DFT results

Calculations on the (11-20) facet of Mg1 Se2 Zn1 (#160) (4.0 Å thick) with LDA yield a surface energy of 0.46 J/m².

With Stillinger-Weber (force field), we obtain for the (110) surface of zinc-blende CdSe (F-43m) (8.8 Å film) a surface energy of 0.78 J/m².

With PBE, we obtain for the (010) facet of Ge1 Ni2 Si1 (#11) (6.8 Å thick) (remark: doubtful: it includes the strain energy of another functional's geometry) a surface energy of 1.61 J/m².

Calculations on the (100) facet of As1 Ga3 P2 (#36) (11.6 Å thick) with PET-OMat-S (machine-learned potential) yield a surface energy of 0.63 J/m².

With LDA, we obtain for the (10-10) facet of Mo1 P1 (#194) (11.0 Å thick) a surface energy of 1.81 J/m².

Calculations on the (11-20) surface of AlGa2As3 (P3m1) (10.0 Å film) with r²SCAN+D3(BJ) (remark: doubtful: it includes the strain energy of another functional's geometry) yield a surface energy of 0.92 J/m².

With PET-OMat-S (machine-learned potential), we obtain for the (11-20) facet of Ag1 As1 Bi1 I1 (#160) (6.2 Å thick) a surface energy of 0.22 J/m².

With SevenNet-l3i5 (machine-learned potential), we obtain for the (101) facet of CuAu-type NaBi (8.5 Å thick) a surface energy of 0.27 J/m².

With PBEsol, we obtain for the (010) surface of NbWMo (Fmm2) (6.8 Å film) a surface energy of 3.15 J/m².

With PBEsol, we obtain for the (010) facet of Ge1 N2 O1 Si1 (#8) (7.5 Å thick) a surface energy of 1.99 J/m².

With PBE, we obtain for the (001) facet of Ag1 Al3 (#12) (9.6 Å thick) (remark: doubtful: it includes the strain energy of another functional's geometry) a surface energy of 0.96 J/m².

With EAM (force field), we obtain for the (0001) facet of Re (#194) (11.2 Å thick) a surface energy of 2.25 J/m².

With PET-OMat-S (machine-learned potential), we obtain for the (010) facet of B2 Co1 Fe1 (#26) (7.8 Å thick) a surface energy of 2.93 J/m².

Calculations on the (110) facet of CsCl-type TiOs (10.8 Å thick) with PBE (remark: doubtful: it includes the strain energy of another functional's geometry) yield a surface energy of 2.88 J/m².

Calculations on the (111) surface of Li2O (Fm-3m) (5.3 Å film) with PBEsol (remark: doubtful: it includes the strain energy of another functional's geometry) yield a surface energy of 0.60 J/m².

With PBE, we obtain for the (110) facet of rutile TiO2 (#136) (9.7 Å thick) (remark: doubtful: it includes the strain energy of another functional's geometry) a surface energy of 0.69 J/m². In experiments on TiO2 (rutile, P42/mnm), the mean surface energy is 2.2 J/m² (surface enthalpy).

With LDA, we obtain for the (010) facet of Pt3 S2 Se4 (#8) (3.7 Å thick) a surface energy of 0.82 J/m².

With PBE, we obtain for the (11-20) facet of As2 In3 P1 (#156) (6.4 Å thick) (remark: doubtful: it includes the strain energy of another functional's geometry) a surface energy of 0.50 J/m².

Calculations on the (001) surface of rock-salt AgCl (Fm-3m) (16.8 Å film) with MACE-MPA-0+D3(BJ) (machine-learned potential) yield a surface energy of 0.37 J/m².

Calculations on the (11-20) surface of sudburyite (PdSb) (P63/mmc) (6.1 Å film) with PBEsol yield a surface energy of 0.98 J/m².

With PBE, we obtain for the (111) facet of fcc Ru (8.7 Å thick) (remark: doubtful: it includes the strain energy of another functional's geometry) a surface energy of 2.43 J/m².

With RPBE, we obtain for the (10-11) facet of hcp Rh (10.3 Å thick) (remark: doubtful: it includes the strain energy of another functional's geometry) a surface energy of 1.80 J/m².

With PBEsol, we obtain for the (010) facet of Bi1 Mg2 (#38) (7.1 Å thick) a surface energy of 0.52 J/m².

With PBEsol, we obtain for the (100) facet of Al2 Cu1 Ni1 (#44) (8.2 Å thick) a surface energy of 1.62 J/m².